LiAsBr4 (C2/m) by DFT (LDA) -> mean atomic volume 25 A^3/atom
SnTaSr₂O₆ (P4/mmm) by MACE-MPA-0 (machine-learned potential) -> mean atomic volume 14 A^3/atom